DFT results

gas-phase ligand exchange Ir(acac)(cod) + SiH3N(CH3)2 → Ir(N(CH3)2)(cod) + SiH3OC(CH3)(CHC(CH3)(O)), acac: acetylacetonate, cod: 1,5-cyclooctadiene by ωB97X-D3(BJ) => length of the reacting Ir–O bond in the first reactant 2.06 angstrom, MBO(Ir–O) for the reacting bond in the first reactant 0.87, q(Ir) (Hirshfeld, reactant 1) 0.20 e, R_Si–N (reacting bond in reactant 2) 1.72 angstrom, Mayer's bond order for the reacting silicon-nitrogen bond in the second-listed reactant 1.11, Hirshfeld atomic charge q(Si) in the second reactant 0.34 e